Simulation summary

When a (10-10) film of MgPd3Cu2 (about 7 Å thick ({211} on the underlying cubic axes), with Au for the outermost Cu) is calculated with DFT (r2SCAN), the electronic DOS in a window of about ±0.2 eV centered on the Fermi energy is 0.283 states/eV per atom. When Pt1 Y5 Zn4(101) (No. 123) (6.9 Å slab) is calculated with DFT-PBEsol, the electronic DOS in a window of about ±0.2 eV centered on the Fermi energy is 1.098 states/eV per atom. When Cu1 La3(100) (No. 62) (3.5 Å slab) is calculated with DFT-PBEsol, the electronic DOS in a window of about ±0.2 eV centered on the Fermi energy is 2.203 states/eV per atom. We ran DFT (r2SCAN) on Mg4 Pt1 Si2(11-20) (No. 166) (4.4 Å slab) and found that its electronic DOS in a window of about ±0.2 eV centered on the Fermi energy is 0.415 states/eV per atom. We ran hybrid DFT (HSE06) on Ag1 Pd1 S4(010) (No. 13) (11.6 Å slab) and found that its electronic DOS in a window of about ±0.2 eV centered on the Fermi energy is 0.476 states/eV per atom. We ran SG4 on the (101) surface of Hf5Fe4Cu (P4/mmm) (9.1 Å film) and found that its electronic DOS in a window of about ±0.2 eV centered on the Fermi energy is 0.802 states/eV per atom. When Au1 Cd1 Cs2 O1 (No. 11) is calculated with hybrid DFT (HSE06), the electronic DOS in a window of about ±0.2 eV centered on the Fermi energy is 0.155 states/eV per atom. When In1 Ir2 Ti1 (No. 123) is calculated with r²SCAN+rVV10, the electronic DOS in a window of about ±0.2 eV centered on the Fermi energy is 0.365 states/eV per atom and the average electron speed at the Fermi level is 6.378 10⁵ m/s. We ran BEEF-vdW on Co3 Ti2 Y1 (No. 123) and found that its electronic DOS in a window of about ±0.2 eV centered on the Fermi energy is 0.903 states/eV per atom. When Al1 N2 Ti1(11-20) (No. 166) (8.7 Å slab) is calculated with DFT-PBEsol, the electronic DOS in a window of about ±0.2 eV centered on the Fermi energy is 0.436 states/eV per atom. When Nb1 Ni8(100) (No. 139) (7.5 Å slab) is calculated with DFT (r2SCAN), the electronic DOS in a window of about ±0.2 eV centered on the Fermi energy is 0.891 states/eV per atom, the DOS spin polarization near EF is -66.34 % and the maximum local spin moment is 0.937 μB. When Co2 S2 Sc7(010) (No. 44) (13.5 Å slab) is calculated with DFT (r2SCAN), the electronic DOS in a window of about ±0.2 eV centered on the Fermi energy is 0.869 states/eV per atom. We ran DFT (r2SCAN) on Au1 Ni1 Sn4(010) (No. 14) (12.7 Å slab) and found that its electronic DOS in a window of about ±0.2 eV centered on the Fermi energy is 0.473 states/eV per atom. When Fe2 Mn5 Ni3(110) (No. 123) (8.1 Å slab) is calculated with DFT (r2SCAN), the electronic DOS in a window of about ±0.2 eV centered on the Fermi energy is 0.388 states/eV per atom, the DOS spin polarization near EF is -18.63 % and the maximum local spin moment is 3.889 μB. When Cu1 Ni5(110) (No. 123) (3.5 Å slab) is calculated with DFT (r2SCAN), the electronic DOS in a window of about ±0.2 eV centered on the Fermi energy is 1.181 states/eV per atom and the maximum local spin moment is 0.855 μB. We ran r²SCAN+SOC on Ga1 Pt2 Zr2(010) (No. 15) (5.6 Å slab) and found that its electronic DOS in a window of about ±0.2 eV centered on the Fermi energy is 0.746 states/eV per atom. When the (11-20) surface of CoNiAl6 (R3m) (4.1 Å film) is calculated with DFT-PBEsol, the electronic DOS in a window of about ±0.2 eV centered on the Fermi energy is 0.787 states/eV per atom, the DOS spin polarization near EF is -28.95 % and the maximum local spin moment is 1.671 μB. We ran hybrid DFT (HSE06) on Al3 Cu2 Rh1(11-20) (No. 164) (8.4 Å slab) (remark: doubtful) and found that its electronic DOS in a window of about ±0.2 eV centered on the Fermi energy is 0.295 states/eV per atom. When Pt1 Si2 V2(100) (No. 127) (9.3 Å slab) is calculated with DFT (r2SCAN), the electronic DOS in a window of about ±0.2 eV centered on the Fermi energy is 0.783 states/eV per atom. We ran r²SCAN+rVV10 on the (100) surface of BaMnCoP2 (I-4m2) (3.8 Å film) and found that its electronic DOS in a window of about ±0.2 eV centered on the Fermi energy is 0.522 states/eV per atom, its DOS spin polarization near EF is -1.31 % and its maximum local spin moment is 3.749 μB. When Nb3 Si2(100) (No. 127) (6.7 Å slab) is calculated with hybrid DFT (HSE06), the electronic DOS in a window of about ±0.2 eV centered on the Fermi energy is 0.785 states/eV per atom. When full-Heusler TiNi2Sn(110) (4.3 Å slab) is calculated with WC, the electronic DOS in a window of about ±0.2 eV centered on the Fermi energy is 1.010 states/eV per atom. We ran DFT (r2SCAN) on a two-dimensional structure of Mo1 Nb2 Se6 (No. 12) (1 monolayer) and found that its electronic DOS in a window of about ±0.2 eV centered on the Fermi energy is 0.319 states/eV per atom. We ran DFT (LDA) on Co1 Sc1 Si2 Zr1(001) (No. 12) (8.2 Å slab) and found that its electronic DOS in a window of about ±0.2 eV centered on the Fermi energy is 1.004 states/eV per atom. We ran DFT-PBEsol on Co2 Ni1 Si5 V1(11-20) (No. 156) (5.6 Å slab) (remark: doubtful: the cells may differ in a second way, such as a distortion that only some of them made, so their differences needn't come from the stated change) and found that its electronic DOS in a window of about ±0.2 eV centered on the Fermi energy is 0.676 states/eV per atom. When Mg1 Pd2 Y1(110) (No. 123) (9.5 Å slab) is calculated with DFT (r2SCAN), the electronic DOS in a window of about ±0.2 eV centered on the Fermi energy is 0.395 states/eV per atom. We ran hybrid DFT (HSE06) on Ca2 Mg4 Zn1(0001) (No. 166) (14.8 Å slab) and found that its electronic DOS in a window of about ±0.2 eV centered on the Fermi energy is 0.574 states/eV per atom. When Ga1 O2 Pd1(11-20) (No. 166) (4.4 Å slab) is calculated with DFT (r2SCAN), the electronic DOS in a window of about ±0.2 eV centered on the Fermi energy is 0.359 states/eV per atom. We ran HISS on B2 Fe1 Mn2(101) (No. 127) (9.0 Å slab) and found that its electronic DOS in a window of about ±0.2 eV centered on the Fermi energy is 0.153 states/eV per atom, its DOS spin polarization near EF is 47.83 % and its maximum local spin moment is 3.819 μB. When Au1 Ca2 Pd1(110) (No. 225) (7.5 Å slab) is calculated with DFT-PBEsol (remark: doubtful), the electronic DOS in a window of about ±0.2 eV centered on the Fermi energy is 0.447 states/eV per atom. When Cu1 Ga1 Mn1(11-20) (No. 187) (10.2 Å slab) is calculated with DFT-PBEsol, the electronic DOS in a window of about ±0.2 eV centered on the Fermi energy is 0.659 states/eV per atom, the DOS spin polarization near EF is -40.44 % and the maximum local spin moment is 3.398 μB. We ran DFT-PBEsol on Al1 Ga5 Mn6(010) (No. 65) (17.1 Å slab) and found that its electronic DOS in a window of about ±0.2 eV centered on the Fermi energy is 0.611 states/eV per atom and its maximum local spin moment is 2.978 μB.